DFT results

monoclinic Al2KRbTe4 [P2/m] by r2SCAN -> average distance from the Te site to its 2 nearest neighbors 2.626 Å